DFT results

With HISS, we obtain for a dangling bond on twofold Si-coordinated N with F added near the Si3N4/Si(001) interface (at a depth of 0.4 Å in amorphous Si3N4 from interface 1) (remark: one site in one model; the defect moves or rebonds away from this site; the site was built around H, so may be tight; a lower structure may be missing; its depth differs with its charge; not checked against measurements) a binding energy of F relative to a free F atom (positive if bound), charge state 0 before and after binding of 0.51 eV, an energy required to remove F as a free atom with EF at the top of the Si valence band of 0.05 eV, an Eb vs. free F atom (EF at Si midgap, positive if bound) of 0.51 eV and a BE relative to gas-phase atomic F (EC − EF = 0 in Si, positive = favorable binding) of -0.04 eV.
Calculations on an N dangling bond (backed by two Ga and one Al) with added F near the interface of Al2O3 on Al0.25Ga0.75N(0001) (1.3 Å into the Al0.25Ga0.75N from interface 2, the N face, (000-1), of Al0.25Ga0.75N against Al2O3) with HSE06 (remark: one site in one model; the site was built around H, so may be tight; a lower structure may be missing; not checked against measurements) yield a binding energy of F relative to a free F atom (positive if bound), charge state 0 before and after binding of 2.36 eV and a F binding energy Eb (free-atom reference, EF at the Al0.25Ga0.75N VBM, positive = bound) of 2.36 eV.